| Crystal | Symmetry | System | Functional | Remark | Result |
|---|---|---|---|---|---|
| AuInSe2 | R3m | sheet, 2 layers | PBE+D3(BJ) | - | mean nearest-neighbour (NN) spacing 2.581 Å; distance between the outermost atomic planes 10.54 Å; mean spacing of neighbouring layers 6.834 Å |
| MgW | Cmmm | (100) slab, 6.7 Å film | GGA-PBE | - | surface energy σ 1.82 J m-2 |
| Li4H8O4BrCl3 | Pm | - | SevenNet-0 (machine-learned potential) | - | enthalpy of mixing ΔH_mix from the Cmcm end members LiH2OCl and LiH2OBr 0.851 meV per atom |
| AuCuSn2 | R3 | Vac_Cu× (site 3 of 3), 24-atom cell | GGA-PBE | - | mean outward relaxation of the nearest neighbours around the defect -0.074 Å; maximum host-atom displacement 0.131 Å |
| CoCuSi2 | Pmn21 | (010) surface, 15.6 Å film | LDA | doubtful: it includes the strain energy of another functional's geometry | surface energy σ 2.30 J m-2 |
| HfZrO4 | P2_1/c | (001) slab, 5.4 Å film | revTPSS | - | electron affinity (EA) 2.89 eV |
| HfTiAg | I4mm | - | GGA-PBEsol | - | lattice parameter a 3.070 Å; c-axis length 11.58 Å; density 10.17 g cm⁻³; mean nearest-neighbour (NN) spacing 2.846 Å; shortest interatomic contact 2.822 Å |
| GaTaC2 | R3m | (11-20) surface, 3.4 Å film | GGA-PBEsol | - | electron affinity (EA) 3.42 eV |